Computed values

GaPd8Ni2 [C2/m] was studied in r²SCAN (remark: doubtful: it includes the strain energy of another functional's geometry), where its formation energy equals -0.16 eV/atom.
Within rVV10, C6H3I2NSe3 [P-1] is found to have a formation energy of 0.18 eV/atom.
Within PET-OMat-S (machine-learned potential), GaFe5Ti4 [P4/mmm] is found to have a formation energy of -0.38 eV/atom.
Within WC, PtBaK2O4 [I-4m2] is found to have a formation energy of -1.47 eV/atom.